{"formula": "wurtzite ZnO", "sg": "P63mc", "case": "F on O's site next to a vacancy of Zn, charge +1, spin 1, about Cs symmetry, nucleus: O with 4 Zn at 1.95 to 1.98 Å, 3.03 Å from the atom with the most spin, mean of 2 alike", "xc": "PBEsol on HSE06 geometries", "isotropic ¹⁷O hyperfine coupling a [MHz]": -0.29, "axial ¹⁷O hyperfine coupling b (A∥ = a + 2b) [MHz]": -2.83, "quadrupole coupling eQVzz/h of ¹⁷O [MHz]": -0.54, "net spin on the atom (in its Voronoi cell) [electrons]": 0.039}
{"formula": "quartz (SiO2)", "sg": "P3221", "case": "F–Al defect pair (F_i–Al_Si), charge +1, spin 1/2, about C1 symmetry, nucleus: O with 1 Si at 1.66 Å and 1 Al at 1.74 Å, with the most spin", "xc": "PBEsol on HSE06 geometries", "remark": "a lower, rearranged state exists; HSE06, which gave the structure, may spread the hole too far", "isotropic ¹⁷O hyperfine coupling a [MHz]": -11.9, "axial ¹⁷O hyperfine coupling b (A∥ = a + 2b) [MHz]": -50.0, "net spin on the atom (in its Voronoi cell) [electrons]": 0.328}
{"formula": "HfO2", "sg": "Pca21", "case": "interstitial H next to interstitial H, charge +1, spin 1/2, about C1 symmetry, nucleus: O with 4 Hf at 2.11 to 2.29 Å, 2.66 Å from the atom with the most spin", "xc": "PBEsol on HSE06 geometries", "remark": "this charge is never the stable one; the electron may be partly the host's own", "isotropic ¹⁷O hyperfine coupling a [MHz]": -13.0, "axial ¹⁷O hyperfine coupling b (A∥ = a + 2b) [MHz]": -7.93, "quadrupole coupling eQVzz/h of ¹⁷O [MHz]": 0.91, "net spin on the atom (in its Voronoi cell) [electrons]": 0.070}
{"formula": "alpha-Al2O3", "case": "vacancy–C defect pair (Va_O–C_O), charge +1, spin 1/2, about C1 symmetry, nucleus: O with 4 Al at 1.86 to 1.98 Å, 2.79 Å from the atom with the most spin", "xc": "PBEsol on HSE06 geometries", "isotropic ¹⁷O hyperfine coupling a [MHz]": -20.9, "axial ¹⁷O hyperfine coupling b (A∥ = a + 2b) [MHz]": -5.64, "quadrupole coupling eQVzz/h of ¹⁷O [MHz]": 2.16, "net spin on the atom (in its Voronoi cell) [electrons]": 0.039}
{"formula": "monoclinic ZrO2", "case": "H–H defect pair (H_i–H_i), charge -1, spin 1/2, about C1 symmetry, nucleus: O with 4 Zr at 2.15 to 2.28 Å, 2.16 Å from the atom with the most spin", "xc": "hybrid DFT (HSE06)", "remark": "this charge is never the stable one", "isotropic ¹⁷O hyperfine coupling a [MHz]": 1.03, "axial ¹⁷O hyperfine coupling b (A∥ = a + 2b) [MHz]": -6.31, "quadrupole coupling eQVzz/h of ¹⁷O [MHz]": 0.36, "field-gradient asymmetry η": 0.75, "net spin on the atom (in its Voronoi cell) [electrons]": 0.070, "net p spin on the atom (in its PAW sphere) [electrons]": 0.015}
{"formula": "InGaZnO4", "sg": "P2/m", "case": "Li substitutional on Zn, Ga and Zn ordered in rows, charge 0, spin 1/2, about C1 symmetry, nucleus: O with 2 Ga at 1.86 to 2.12 Å and 2 Zn at 2.03 to 2.04 Å, 2.64 Å from the atom with the most spin", "xc": "PBEsol on HSE06 geometries", "isotropic ¹⁷O hyperfine coupling a [MHz]": -0.02, "axial ¹⁷O hyperfine coupling b (A∥ = a + 2b) [MHz]": -10.8, "quadrupole coupling eQVzz/h of ¹⁷O [MHz]": -2.52, "net spin on the atom (in its Voronoi cell) [electrons]": 0.063}
{"formula": "MgO", "sg": "Fm-3m", "case": "C on O's site, charge +2, spin 1, about C2v symmetry, nucleus: O with 6 Mg at 2.09 to 2.16 Å, 2.78 Å from the atom with the most spin, mean of 4 alike", "xc": "hybrid DFT (HSE06)", "remark": "this charge is never the stable one", "isotropic ¹⁷O hyperfine coupling a [MHz]": -2.66, "axial ¹⁷O hyperfine coupling b (A∥ = a + 2b) [MHz]": -2.36, "net spin on the atom (in its Voronoi cell) [electrons]": 0.026, "net s spin on the atom (in its PAW sphere) [electrons]": 0.001, "net p spin on the atom (in its PAW sphere) [electrons]": 0.020}
{"formula": "ordered Hf0.5Zr0.5O2", "sg": "Pc", "case": "native O interstitial, polar orthorhombic phase, Hf and Zr in alternate (001) planes, charge -1, spin 1/2, about C1 symmetry, nucleus: O with 1 O at 2.00 Å, 2 Zr at 2.07 to 2.09 Å and 1 Hf at 2.33 Å, part of the defect, 2.0 Å from the atom with the most spin", "xc": "PBEsol on HSE06 geometries", "remark": "this charge is never the stable one", "isotropic ¹⁷O hyperfine coupling a [MHz]": -62.8, "axial ¹⁷O hyperfine coupling b (A∥ = a + 2b) [MHz]": -57.4, "quadrupole coupling eQVzz/h of ¹⁷O [MHz]": -5.84, "net spin on the atom (in its Voronoi cell) [electrons]": 0.364}